Formula	Case	Method	Remark	Result
thermally driven ALD of molybdenum on Mo(321) with [Mo(η5-C5H5)(CO)2(NO)] in the first half-cycle and O₃ in the second	doses: 10 Pa for 2 s then 100 Pa for 10 s, with 5 s purges	a mean-field microkinetic model on RPBE//rev-vdW-DF2 (worse than guessing on published processes)	this model missed its lab check; every site acts as a step edge in the model; the model has no sink for the precursor's carbon, so any that stays limits growth; saturation is unsure, as dense layers rebuild the surface; no growth of Mo, with solid Mo4O11 favoured; that may be false, as this functional puts deposition too far uphill; not yet steady	net Mo GPC at 100 °C 0.011 atoms/nm²; net Mo GPC at 200 °C 0.011 atoms/nm²
Mo₃Si film grown by thermal ALD from successive MoF₅, SiCl₄ and H₂ exposures, in that order, on Si-terminated Mo₃Si(110)	doses: 10 Pa for 2 s then 100 Pa for 10 s then 100 Pa for 10 s, with 5 s purges	a mean-field microkinetic model on optB88-vdW//rev-vdW-DF2 (worse than guessing on published processes)	this model missed its lab check; growth from the precursor alone may be false; saturation is unsure, as dense layers rebuild the surface; self-limited growth, off the film's composition; growth that counts as self-limited may still rise with the dose	net Mo GPC at 400 °C 1.4 atoms/nm²; net Si GPC at 400 °C 0.00 atoms/nm²